First-principles data

4H-silicon carbide, As dopant on a Si site next to a vanadium dopant on a Si site, 4H polytype, charge 0, spin 1, on the hexagonal site of Si and the quasi-cubic site of Si, about Cs symmetry, nucleus: V with 4 C at 2.01 to 2.07 Å, part of the defect and with the most spin
functional: PBEsol on HSE06 geometries
net spin on the atom (in its Voronoi cell): 1.690 electrons